First-principles data

Q: What does PBEsol give for rhombohedral ZnAuNiY (R3m, No. 160)?
A: The density of states within about 0.2 eV of the Fermi level is 0.555 states/eV per atom, the mean Fermi velocity is 5.319 10⁵ m/s, the shear modulus (Hill average) is 35.48 GPa, the Young's modulus (Hill average) is 95.16 GPa, the elastic constant C11 is 169.5 GPa and the elastic constant C12 is 90.61 GPa.

Task: estimate the r2SCAN result for EuMn2P2 (P-3m1) (remark: doubtful).
Answer: volume 20.5 Å³/atom

Task: estimate the r2SCAN result for rhombohedral Sr2SSe (R3m, No. 160).
Answer: density 4.036 g/cm³, mean distance to the nearest neighbour 3.058 Å, lattice constant a 4.273 Å, lattice constant c 22.34 Å and shortest distance from Sr to another atom 3.024 Å

Task: estimate the r2SCAN result for trigonal Cs6OS2 (P-3m1, No. 164).
Answer: highest zone-centre vibration of the computed cell 241.7 cm⁻¹

Task: estimate the TASK result for Sc2AuIn (P4/mmm) (at 1 GPa) (remark: doubtful).
Answer: mean Fermi velocity 4.795 10⁵ m/s

Q: What does PBEsol give for orthorhombic Rh2Mo (Immm, No. 71)?
A: The energy of formation is -0.18 eV/atom.

Task: estimate the HISS result for trigonal NbSTe (P3m1, No. 156).
Answer: theoretical band gap 0.00 eV

Q: What does PBEsol give for trigonal Nb2HfC2N (P3m1, No. 156)?
A: The theoretical band gap is 0.00 eV.

Task: estimate the r2SCAN result for trigonal Pb2GeSi5 (P3m1, No. 156).
Answer: density 5.236 g/cm³, mean distance to the nearest neighbour 2.477 Å, lattice constant a 4.099 Å, lattice constant c 13.67 Å and mean distance from the Pb site to its 4 nearest neighbours 2.611 Å

Q: What does HSE06 give for orthorhombic Cd3BeSe2Te2 (Pmm2, No. 25) (with the lattice vectors of BeMg3Se2Te2)?
A: The theoretical smallest direct gap is 1.648 eV.

Task: estimate the r2SCAN result for MgZn5S6 (P3m1).
Answer: volume 20.1 Å³/atom

Q: What does rVV10 give for trigonal Nb2ZrSe4Te2 (P3m1, No. 156)?
A: The lowest optical phonon at the zone centre (negative if imaginary) is 21.68 cm⁻¹.

Q: What does vdW-DF-cx give for tetragonal MnMgSi (P4/nmm, No. 129) (remark: not the ground state)?
A: The density of states within about 0.2 eV of the Fermi level is 0.537 states/eV per atom, the spin polarisation near the Fermi level is -7.94 % and the largest spin moment on one atom is 1.956 μB.

Task: estimate the HSE06 result for tetragonal CrTa2Ti (P4/mmm, No. 123).
Answer: volume 16.2 Å³/atom

Q: What does PBEsol give for rhombohedral KBrCl2 (R-3m, No. 166) ([1-100]–[0001] shear strain: +4.5%)?
A: The energy relative to the unstrained cell is 0.074 meV/atom and the shear stress is 0.014 GPa.

Task: estimate the PBEsol result for Ti2TaVC4 (R-3m).
Answer: density of states within about 0.2 eV of the Fermi level 0.331 states/eV per atom, shear modulus (Hill average) 214.7 GPa, Young's modulus (Hill average) 519.4 GPa, elastic constant C11 580.7 GPa, elastic constant C12 140.5 GPa and elastic constant C13 175.1 GPa